Computed values

According to rev-vdW-DF2, MgCuO2 [I4mm] (on the lattice of MgSnO2) has an electronic density of states near the Fermi level (within about 0.2 eV) of 0.195 states/eV per atom, a mean Fermi speed of 6.074 10⁵ m/s, a second-order elastic constant C11 of 190.9 GPa, a second-order elastic constant C12 of 121.3 GPa, a second-order elastic constant C13 of -3.01 GPa and a second-order elastic constant C33 of -3.84 GPa. According to PET-OMAD-S (machine-learned potential), Zr5Tl [Cmmm] (+0.8% biaxial strain in the (010) plane) has a strain energy per atom of 0.904 meV/atom and an average of the two in-plane principal stresses (tension taken as positive) of 0.817 GPa. At the r²SCAN+SOC level, V4N [Pm-3m] shows an electronic density of states near the Fermi level (within about 0.2 eV) of 1.136 states/eV per atom. At the PET-OMat-S (machine-learned potential) level, Al5PtNi2 [I4/mmm] shows an arithmetic mean of the Voigt and Reuss shear moduli of 51.42 GPa, an E_Hill of 137.7 GPa, a second-order elastic constant C11 of 226.4 GPa, a second-order elastic constant C12 of 85.94 GPa, a second-order elastic constant C13 of 117.0 GPa and a second-order elastic constant C33 of 190.3 GPa.